According to HSE06-D3(BJ)//r2SCAN+rVV10, the etch reaction PbF2(s) + Hacac(g) → PbF(acac)(g) + HF(g) of PbF₂ (bulk) (Fm-3m) (remark: only r2SCAN+rVV10 has a lab check's verdict) has an overall reaction energy per atom removed of 2.08 eV.
At the r2SCAN+rVV10 level, the reaction In* + 3 F* + SiI4(g) → In vacancy + InF2I(g) + SiFI3(g) at a top In atom (originally bonded to 6 F) on InF₃(011̄2) (1.17 nm² surface cell) (remark: this method missed its lab check on which materials etch) shows an overall reaction energy per atom removed of 3.45 eV.
At the rev-vdW-DF2//r2SCAN+rVV10 level, the reaction Hf* + 4 F* + 2 CH4(g) → HfF2(CH3)2(g) + 2 HF(g) at the added Hf atom (originally bonded to 6 F) on HfF₄(100) with one added HfF₄ unit (1.52 nm² surface cell) (remark: r2SCAN+rVV10 missed its lab check on which materials etch) shows an overall reaction energy per atom removed of 5.96 eV.
At the rev-vdW-DF2//r2SCAN+rVV10 level, the reaction Hf* + 4 F* + 2 Hacac(g) → Hf vacancy + HfF2(acac)2(g) + 2 HF(g) at a top Hf atom (originally bonded to 6 F) on amorphous HfF4 (1.39 nm² cell) (remark: r2SCAN+rVV10 missed its lab check on which materials etch; one site of one small amorphous model) shows an overall reaction energy per atom removed of 1.88 eV.
At the ωB97M-V//r2SCAN+rVV10 level, the etch reaction MnCl2(s) + 2 NH3(g) → MnCl2(NH3)2(g) of MnCl₂ (bulk) (R-3m) (remark: only r2SCAN+rVV10 has a lab check's verdict) shows an overall reaction energy per atom removed of 0.41 eV.
At the ωB97M-V//r2SCAN+rVV10 level, the reaction Ga* + 3 F* + 2 Sn(acac)2(g) → GaF(acac)2(g) + 2 SnF(acac)(g) at the added Ga atom (originally bonded to 6 F) on GaF3(01-12) with one added GaF3 unit (2.01 nm² cell) (remark: r2SCAN+rVV10 missed its lab check on which materials etch) shows an overall reaction energy per atom removed of 1.33 eV.
According to HSE06-D3(BJ)//r2SCAN+rVV10, the reaction Ni* + 2 Cl* + 2 C2H6(g) → Ni vacancy + Ni(C2H5)2(g) + 2 HCl(g) at a top Ni atom (originally bonded to 5 Cl) on NiCl₂(101̄4) (1.44 nm² surface cell) (remark: r2SCAN+rVV10 missed its lab check on which materials etch) has an overall reaction energy per atom removed of 6.68 eV.
At the r2SCAN+rVV10 level, the reaction Al* + 3 F* + Ga(NMe2)3(g) → Al vacancy + AlF2(NMe2)(g) + GaF(NMe2)2(g) at a top Al atom (originally bonded to 3 O and 3 F) on fluorinated alpha-Al₂O₃(0001), 15.3 F/nm² (1.37 nm² surface cell) (remark: this method missed its lab check on which materials etch) shows an overall reaction energy per atom removed of 5.01 eV.
According to r2SCAN+rVV10, the reaction Mg* + 2 Cl* + iPrOH(g) → Mg vacancy + MgCl(OiPr)(g) + HCl(g) at a top Mg atom (originally bonded to 5 Cl) on MgCl₂(101̄4) (1.56 nm² surface cell) (remark: this method missed its lab check on which materials etch) has an overall reaction energy per atom removed of 4.23 eV.
According to ωB97M-V//r2SCAN+rVV10, the reaction Zr* + 4 F* + Hhfac(g) → Zr vacancy + ZrF3(hfac)(g) + HF(g) at a top Zr atom (originally bonded to already come out onto the surface, 6.4 Å from its site, and has 6 F) on fluorine-terminated m-ZrO₂(1̄11) with a F surface density of 18.0 nm⁻² (1.33 nm² cell of a rebuilt version of the surface) (remark: r2SCAN+rVV10 missed its lab check on which materials etch; the surface has many rebuilt forms, and lower ones may exist; the surface is metastable, as it has a lower form) has an overall reaction energy per atom removed of 2.41 eV.
According to RPBE//r2SCAN+rVV10, the reaction Hf* + 4 F* + 2 SiI4(g) → Hf vacancy + HfF2I2(g) + 2 SiFI3(g) at a top Hf atom (originally bonded to 5 F and 1 O) on amorphous HfO₂ with 6.7 F/nm² (1.19 nm² surface cell) (remark: r2SCAN+rVV10 missed its lab check on which materials etch; one patch of a glass that a learned potential made; the surface is metastable, as it has a lower form) has an overall reaction energy per atom removed of 1.27 eV.
At the RPBE//r2SCAN+rVV10 level, the etch reaction Cu(s) + HCl(g) + 2 PMe3(g) → CuCl(PMe3)2(g) + 0.5 H2(g) of crystalline Cu (Fm-3m) (remark: only r2SCAN+rVV10 has a lab check's verdict) shows an overall reaction energy per atom removed of -0.93 eV.
According to rev-vdW-DF2//r2SCAN+rVV10, the etch reaction AlF3(s) + 2 Hacac(g) → AlF(acac)2(g) + 2 HF(g) of AlF₃ (bulk) (R-3c) (remark: only r2SCAN+rVV10 has a lab check's verdict) has an overall reaction energy per atom removed of 1.96 eV.
According to RPBE//r2SCAN+rVV10, the reaction Zn* + 2 F* + 2 HCl(g) → Zn vacancy + ZnCl2(g) + 2 HF(g) at a top Zn atom (originally bonded to 4 F and 1 O) on fluorinated wurtzite ZnO(10-10), with 11.9 F per nm² (1.34 nm² cell) (remark: r2SCAN+rVV10 missed its lab check on which materials etch; the surface is metastable, as it has a lower form) has an overall reaction energy per atom removed of 0.19 eV.
According to rev-vdW-DF2//r2SCAN+rVV10, the reaction Hf* + 4 F* + 4 Hhfac(g) → Hf vacancy + Hf(hfac)4(g) + 4 HF(g) at a top Hf atom (originally bonded to already come out onto the surface, 6.3 Å from its site, and has 6 F) on fluorine-terminated m-HfO₂(1̄11) with a F surface density of 18.3 nm⁻² (1.31 nm² cell of a rebuilt version of the surface) (remark: r2SCAN+rVV10 missed its lab check on which materials etch; the surface has many rebuilt forms, and lower ones may exist; the surface is metastable, as it has a lower form) has an overall reaction energy per atom removed of 1.95 eV.
At the ωB97M-V//r2SCAN+rVV10 level, the reaction Ca* + 2 H(Me2amd)(g) → Ca vacancy holding 2 H + Ca(Me2amd)2(g) (Me2amd = N,N'-dimethylacetamidinate) at a top Ca atom (originally bonded to 5 O) on adsorbate-free CaO(100) (1.37 nm² surface cell) (remark: r2SCAN+rVV10 missed its lab check on which materials etch) shows an overall reaction energy per atom removed of 1.37 eV.